Calculated properties

IrTiLiSi [F-43m], neutral point defect V<sub>Li</sub>, vs. pure elements, 64 atoms/cell; vdW-DF2 (remark: doubtful: it includes the strain energy of another functional's geometry); energy of formation 0.5 eV
Ta2W3S5Se5 [Cm], neutral S-on-Se antisite (site 1 of 5), 30-atom cell, from the pure elements; r²SCAN+D3(BJ)-ATM; energy of formation -0.5 eV
Al<sub>10</sub>Cu<sub>2</sub>Pt<sub>3</sub> [C2/m], neutral point defect Al<sub>i</sub>, vs. pure elements, 45 atoms/cell; PBEsol (remark: doubtful); energy of formation 0.0 eV
Bi<sub>4</sub>Sc<sub>5</sub>Te [I4/m], neutral point defect V<sub>Sc</sub> (next to 5 Bi and 1 Te), vs. pure elements, 30 atoms/cell; r²SCAN+D3(BJ); energy of formation 2.1 eV
InAlAsSb [Pmmn], neutral In-on-As antisite, 32-atom cell, from the pure elements; PBEsol; energy of formation 0.2 eV
Rh4Cu5 [I4/mmm], neutral Cu-on-Rh antisite, 27-atom cell, Rh-rich; r²SCAN+rVV10+SOC; energy of formation -0.2 eV
Zn<sub>3</sub>Cd<sub>2</sub>MgS<sub>6</sub> [Cm], neutral point defect F<sub>i</sub>, vs. pure elements, 36 atoms/cell; r²SCAN+rVV10 (remark: doubtful: it includes the strain energy of another functional's geometry); energy of formation -2.2 eV
Al<sub>5</sub>W [P-1], neutral point defect V<sub>W</sub>, 36-atom cell, W-rich growth conditions; HSE06 (remark: doubtful: it includes the strain energy of another functional's geometry); energy of formation 2.7 eV
Ga<sub>8</sub>Se<sub>3</sub>S<sub>5</sub> [P1], neutral point defect V<sub>Se</sub> (site 1 of 3), vs. pure elements, 32 atoms/cell; PBEsol+D3(BJ) (remark: doubtful: it includes the strain energy of another functional's geometry); energy of formation 2.7 eV
Ir<sub>2</sub>Ta<sub>2</sub>La [I4/mmm], neutral point defect Ir<sub>Ta</sub>, vs. pure elements, 25 atoms/cell; PET-MAD-S 1.6 (machine-learned potential); energy of formation -0.5 eV
Al<sub>5</sub>As<sub>4</sub>Sb [Cm], neutral point defect V<sub>As</sub> (site 4 of 4), vs. pure elements, 50 atoms/cell; PBEsol; energy of formation 3.8 eV
AlIn<sub>7</sub>As<sub>8</sub> [Pmm2], neutral point defect V<sub>In</sub> (site 4 of 5), vs. pure elements, 32 atoms/cell; PBEsol (remark: doubtful: it includes the strain energy of another functional's geometry); energy of formation 3.0 eV
Y2Zn4GaAl3 [P-4m2], neutral Y interstitial, 30-atom cell, from the pure elements; r2SCAN; energy of formation 3.9 eV
Zr<sub>4</sub>HfC<sub>5</sub> [C2/m], neutral point defect O<sub>i</sub>, vs. pure elements, 30 atoms/cell; PBEsol; energy of formation 0.5 eV
ZrCo5 [F-43m], neutral Zr vacancy, 24-atom cell, Co-rich; MACE-MPA-0 (machine-learned potential); energy of formation 3.8 eV
TiScBa<sub>2</sub>O<sub>6</sub> [Fm-3m], neutral point defect V<sub>Ba</sub>, vs. pure elements, 30 atoms/cell; HSE06 (remark: doubtful: it includes the strain energy of another functional's geometry); energy of formation 9.7 eV